Simulation summary

At the r2SCAN molecular dynamics level, one impact of a neutral 50 eV Ne atom on bare silicon (100) with p(2×2) dimer buckling (arriving at 90° to the surface plane, directed at a point 0.1 Å from the highest silicon atom, line of approach 0.10 Å from top Si and 1.82 Å from Si 1.4 Å down from the top, target at 0 K, depths beneath the host's outermost atom, negative toward the vacuum) (remark: the pseudopotentials make the closest collision's repulsion too low; one trajectory, not a mean) shows a kinetic energy of the projectile (at 0.6 fs) of 49.95 eV, a kinetic energy of the projectile (at 3.6 fs) of 49.68 eV, a kinetic energy of the projectile (at 6.6 fs) of 48.29 eV, a kinetic energy of the projectile (at 9.6 fs) of 42.33 eV, a kinetic energy of the projectile (at 13.3 fs) of 6.00 eV and a kinetic energy of the projectile (at 16.6 fs) of 1.05 eV.